Computed values

Within HSE06+D3, Cl (space group Pbca) (at 6 GPa) is found to have a maximum distance from Cl to its first-shell neighbors of 1.962 Å and a relative volume change of -34.11 %. Zr2VAl3 (space group No. 166) (without spin polarization) was studied in r2SCAN-L, where its density of states N(E) averaged over approximately EF ± 0.4 eV equals 0.875 states/eV per atom.